WZ AlAs, [0001] axis strained uniaxially by -2% by rSCAN → conduction-band effective mass 0.31 m_0 [experimental value: unstrained AlAs (zinc blende, F-43m): electron mass = 0.71 m_e (density-of-states)]
C18H8N4O2 (C2/m, #12), 1 GPa by rVV10 (remark: doubtful) → conduction-band effective mass 1.26 m_0
ferroelectric LiTaO3 (R3c), +1% uniaxial strain along [1-100] by TASK (remark: doubtful) → conduction-band effective mass 1.05 m_0
SnH3BCl5NSi (P21/m) by r²SCAN+rVV10 → conduction-band effective mass 2.17 m_0